Computed values

We ran ωB97X-D3(BJ) on gaseous SrBr2 (name: strontium dibromide) and found that its Sr–Br distance (center to ligand) is 2.744 angstrom and its Br–Sr–Br angle is 164 °.